According to r2SCAN meta-GGA, Ti2WCu in P4/mmm has a formation enthalpy of -0.05 eV per atom.
At the PET-OMAD-S (machine-learned potential) level, In4PTe3 in Pm-3m, no. 221 shows a Hill shear modulus of 23.16 GPa, an E_VRH of 60.71 GPa, a highest zone-center phonon frequency of the computed cell of 142.7 cm^-1, a ν (Hill average) of 0.310, a polycrystalline longitudinal elastic wave velocity v_l of 3.540 km/s and a transverse sound velocity v_t of the polycrystalline aggregate of 1.856 km/s.
At the DFT (PBEsol) level, HfAg3NaS4 in P-43m, no. 215 shows an ε(0) of 7.1.
At the SevenNet-l3i5 (machine-learned potential) level, AuCs2Cl in P4/mmm, no. 123 shows a Hill shear modulus of 5.57 GPa, an E_VRH of 14.53 GPa, a c11 of 24.21 GPa, a c12 of 6.32 GPa, a c13 of 6.54 GPa and a c33 of 23.59 GPa.